monoclinic C₄O₆ [#14] was studied in HSE06+D3(BJ), where its lowest ω_opt(Γ) (< 0 if imaginary) equals -157.6 cm^-1.

triclinic GaCl₃ (gallium trichloride) [#2] (under 3 GPa pressure) was studied in LDA (remark: doubtful), where its lowest ω_opt(Γ) (< 0 if imaginary) equals 57.06 cm^-1.

HfSnSSe3 [Cm] was studied in rVV10 (remark: doubtful: it relaxed to a cell whose proportions differ from the given one's by over 8%), where its lowest ω_opt(Γ) (< 0 if imaginary) equals 20.05 cm^-1.

In2AlP2As [I-4m2] (+1.6% biaxial strain in the (001) plane, other dimensions held) was studied in GFN1-xTB (tight binding), where its lowest ω_opt(Γ) (< 0 if imaginary) equals 39.98 cm^-1.

cubic Nb₂CrMn [#225] (ε_[001] = -1%, uniaxial) was studied in HSE06, where its lowest ω_opt(Γ) (< 0 if imaginary) equals 238.0 cm^-1.

Within PET-MAD-S 1.6 (machine-learned potential), orthorhombic ordered Ge₀.₇₅Si₀.₂₅ [#51] (+3% (010) biaxial strain) is found to have a lowest ω_opt(Γ) (< 0 if imaginary) of 70.46 cm^-1.

Within r2SCAN, tetragonal ordered In₀.₈Ga₀.₂As [#82] (constrained to the In₄GaP₅ lattice) is found to have a lowest ω_opt(Γ) (< 0 if imaginary) of 59.69 cm^-1.

Within HSE06, cubic CrAg₃Te₄ [#215] is found to have a lowest ω_opt(Γ) (< 0 if imaginary) of 24.75 cm^-1.

Within PBEsol, Ta2GaC [R-3m] is found to have a lowest ω_opt(Γ) (< 0 if imaginary) of 111.2 cm^-1, a 300 K lattice-scattering resistivity in the basal plane of 23.26 uOhm cm, a ρph(300 K) along c of 26.65 uOhm cm, a λe-ph of 0.599 and an electron mean free path at 300 K of 5.150 nm.

monoclinic CdZn₂SSe₂ [#8] was studied in PET-OMAD-S (machine-learned potential), where its lowest ω_opt(Γ) (< 0 if imaginary) equals 51.00 cm^-1.

Within PBEsol, L12 Fe3Ga [Pm-3m] (-2% biaxial strain in the (001) plane) is found to have a lowest ω_opt(Γ) (< 0 if imaginary) of 186.0 cm^-1.

hexagonal YIr [#194] was studied in HSE03 (remark: doubtful: it relaxed to a cell whose proportions differ from the given one's by over 8%), where its lowest ω_opt(Γ) (< 0 if imaginary) equals 73.12 cm^-1.

hexagonal Mo₃Co₂Ni [#187] was studied in PBEsol, where its lowest ω_opt(Γ) (< 0 if imaginary) equals 74.02 cm^-1.

Within PET-OMat-S (machine-learned potential), tetragonal Zr₂AuAg [#123] is found to have a lowest ω_opt(Γ) (< 0 if imaginary) of 79.49 cm^-1.

Within PBEsol, rhombohedral BAl₃AsSb₃ [#160] is found to have a lowest ω_opt(Γ) (< 0 if imaginary) of 43.62 cm^-1.

Within PBEsol, ZrTiRu2N4 [Pmmm] is found to have a lowest ω_opt(Γ) (< 0 if imaginary) of -192.5 cm^-1.